Simulation summary

With r²SCAN+D3(BJ), we obtain for the neutral Se vacancy (VSe) (6-fold site) in BiSbSeTe2 in Cm, monoclinic (30-atom cell) an average nearest-neighbor outward relaxation at the defect site of -0.131 angstrom and a maximum change in position of a host atom of 0.360 angstrom. Calculations on the neutral N vacancy (VN) in AgNO3 in R3c, rhombohedral (40-atom cell) with GGA-PBE yield an average nearest-neighbor outward relaxation at the defect site of -0.355 angstrom and a maximum change in position of a host atom of 1.320 angstrom. With GGA-PBE, we obtain for a neutral Mg vacancy (site 3 of 4) in Mg4GeSiO8 in Ima2 (28-atom cell) an average nearest-neighbor outward relaxation at the defect site of 0.147 angstrom and a maximum change in position of a host atom of 0.213 angstrom. With GGA-PBEsol, we obtain for the neutral Ba vacancy (VBa) in BaSrPt2As2 in P-3m1, trigonal (24-atom cell) an average nearest-neighbor outward relaxation at the defect site of 0.019 angstrom and a maximum change in position of a host atom of 0.067 angstrom. With GGA-PBEsol, we obtain for the neutral Sn vacancy (VSn) in CdSnO3 in R32, rhombohedral (30-atom cell) an average nearest-neighbor outward relaxation at the defect site of 0.209 angstrom and a maximum change in position of a host atom of 0.268 angstrom. Calculations on the neutral W vacancy (VW) (site 2 of 3) in ordered W0.5Mo0.5Si2 in P2, monoclinic (36-atom cell) with GGA-PBE yield an average nearest-neighbor outward relaxation at the defect site of -0.079 angstrom and a maximum change in position of a host atom of 0.127 angstrom. Calculations on the neutral Ge vacancy (VGe) in KAgGeF6 in F-43m, cubic (36-atom cell) with GGA-PBE yield an average nearest-neighbor outward relaxation at the defect site of 0.494 angstrom and a maximum change in position of a host atom of 0.503 angstrom. Calculations on neutral antisite Ru on the Mn sublattice (RuMn) in MnRu3 in P63/mmc, hexagonal (24-atom cell) with GGA-PBEsol yield an average nearest-neighbor outward relaxation at the defect site of 0.022 angstrom and a maximum change in position of a host atom of 0.027 angstrom. With r²SCAN, we obtain for the neutral N vacancy (VN) in TiN (32-atom cell) an average nearest-neighbor outward relaxation at the defect site of 0.074 angstrom and a maximum change in position of a host atom of 0.074 angstrom. Calculations on neutral antisite Y on the Sc sublattice (YSc) (site 3 of 3) in YSc2N3 in P4/mmm, tetragonal (48-atom cell) with DFT-LDA yield an average nearest-neighbor outward relaxation at the defect site of 0.063 angstrom and a maximum change in position of a host atom of 0.086 angstrom. Calculations on the neutral O vacancy (VO) (site 2 of 4) in Ti2GeSiO8 in C2, monoclinic (24-atom cell) with r²SCAN yield an average nearest-neighbor outward relaxation at the defect site of -0.309 angstrom and a maximum change in position of a host atom of 0.566 angstrom. Calculations on the neutral S vacancy (VS) (site 4 of 7) in Nb2W2S7Se in P3m1, trigonal (36-atom cell) with PBE+D3(BJ) yield an average nearest-neighbor outward relaxation at the defect site of -0.008 angstrom and a maximum change in position of a host atom of 0.042 angstrom.